Simulation summary

Within PBEsol+DMFT, Pb substituting for Sn in CrSnO2 in P63/mmc (1 in 8) is found to have a largest lasting moment of a d shell in the paramagnet of 2.940 μB and a largest instantaneous moment of a d shell of 3.077 μB. A Zn-for-Co substitution (ZnCo) in Heusler Co2MnSn (substituted fraction x = 1/16) was studied in PBEsol+DMFT, where its largest lasting moment of a d shell in the paramagnet equals 3.571 μB and its largest instantaneous moment of a d shell equals 3.717 μB. A Li-for-Mn substitution (LiMn) (3-fold site) in C6Mn23 in Fm-3m (substituted fraction x = 1/23) was studied in PBEsol+DMFT, where its largest lasting moment of a d shell in the paramagnet equals 0.945 μB and its largest instantaneous moment of a d shell equals 2.255 μB. Within PBEsol+DMFT, a neutral interstitial Li atom (Li_i) in F6GaInMn in P312 (27 atoms per supercell) is found to have a largest lasting moment of a d shell in the paramagnet of 4.917 μB and a largest instantaneous moment of a d shell of 4.925 μB. Within PBEsol+DMFT, SrCaRu2Pb4O12 in P-1 is found to have a largest lasting moment of a d shell in the paramagnet of 1.431 μB and a largest instantaneous moment of a d shell of 2.098 μB. Within PBEsol+DMFT, a Mn-for-Rh substitution (MnRh) in F6RhY in R-3 (substituted fraction x = 1/4) is found to have a largest lasting moment of a d shell in the paramagnet of 3.913 μB and a largest instantaneous moment of a d shell of 3.958 μB. Au4Cr in I4/m was studied in PBEsol+DMFT, where its largest lasting moment of a d shell in the paramagnet equals 4.419 μB and its largest instantaneous moment of a d shell equals 4.491 μB. Co3Cu in P-6m2 was studied in PBEsol+DMFT, where its largest lasting moment of a d shell in the paramagnet equals 0.832 μB, its largest instantaneous moment of a d shell equals 1.626 μB and its mass enhancement of the quasiparticles equals 2.240. Within PBEsol+DMFT, a N-for-O substitution (NO) (site 1 of 3) in Mn3O8Te in C2/m (6.25% N doping) (remark: not the ground state) is found to have a largest lasting moment of a d shell in the paramagnet of 3.836 μB and a largest instantaneous moment of a d shell of 3.928 μB. Within PBEsol+DMFT, Mn4C in Pm-3m is found to have a largest lasting moment of a d shell in the paramagnet of 3.832 μB and a largest instantaneous moment of a d shell of 3.939 μB. Heusler MnCo2Si in Fm-3m was studied in PBEsol+DMFT, where its largest lasting moment of a d shell in the paramagnet equals 3.298 μB and its largest instantaneous moment of a d shell equals 3.499 μB. Within PBEsol+DMFT, Mn substituting for Rh in KRhSe2 in R3m (25% Mn) is found to have a largest lasting moment of a d shell in the paramagnet of 4.284 μB and a largest instantaneous moment of a d shell of 4.378 μB. HfN5Ti5 in C2/m was studied in PBEsol+DMFT, where its largest lasting moment of a d shell in the paramagnet equals 0.139 μB and its largest instantaneous moment of a d shell equals 1.512 μB. Within PBEsol+DMFT, the (010) surface of Al2CoNi2Ti in Cmmm (t_film = 6.2 Å) is found to have a largest lasting moment of a d shell in the paramagnet of 0.165 μB, a largest instantaneous moment of a d shell of 1.600 μB and a mass enhancement of the quasiparticles of 1.260. Within PBEsol+DMFT, Al2FeMn in I-4m2 is found to have a largest lasting moment of a d shell in the paramagnet of 2.704 μB and a largest instantaneous moment of a d shell of 3.059 μB. A neutral W-on-Cr antisite in WCr4Al in F-43m (24-atom cell) was studied in PBEsol+DMFT, where its largest lasting moment of a d shell in the paramagnet equals 0.140 μB and its largest instantaneous moment of a d shell equals 1.914 μB. Within PBEsol+DMFT, the (100) surface of VW3N4 in Imm2 (4.2 Å film) is found to have a largest lasting moment of a d shell in the paramagnet of 0.247 μB, a largest instantaneous moment of a d shell of 1.791 μB and a mass enhancement of the quasiparticles of 1.047. A Cr-for-Fe substitution (CrFe) in kagome FeGe (substituted fraction x = 1/18) was studied in PBEsol+DMFT, where its largest lasting moment of a d shell in the paramagnet equals 1.167 μB and its largest instantaneous moment of a d shell equals 2.102 μB. An Au-for-Si substitution (AuSi) (site 2 of 3) in Fe11Si5 in Pm-3m (substituted fraction x = 1/10) was studied in PBEsol+DMFT, where its largest lasting moment of a d shell in the paramagnet equals 2.410 μB and its largest instantaneous moment of a d shell equals 2.658 μB. SeV in Cmcm was studied in PBEsol+DMFT, where its largest lasting moment of a d shell in the paramagnet equals 2.897 μB and its largest instantaneous moment of a d shell equals 3.046 μB. CaCu2La2O6 in I4/mmm was studied in PBEsol+DMFT, where its largest lasting moment of a d shell in the paramagnet equals 0.562 μB, its largest instantaneous moment of a d shell equals 0.878 μB and its mass enhancement of the quasiparticles equals 6.039. A (001) thin film of CoHf2Ni6 (thickness: approx. 12 Å, indexing: ordered cell, substitution: Pd for outermost Ni) was studied in PBEsol+DMFT, where its largest lasting moment of a d shell in the paramagnet equals 0.476 μB, its largest instantaneous moment of a d shell equals 1.474 μB and its mass enhancement of the quasiparticles equals 1.523. CoCu in R-3m was studied in PBEsol+DMFT, where its largest lasting moment of a d shell in the paramagnet equals 0.843 μB, its largest instantaneous moment of a d shell equals 1.621 μB and its mass enhancement of the quasiparticles equals 2.262. Within PBEsol+DMFT, the (010) surface of LiVTiSe4 in Cm (3.5 Å film) is found to have a largest lasting moment of a d shell in the paramagnet of 1.670 μB and a largest instantaneous moment of a d shell of 2.223 μB.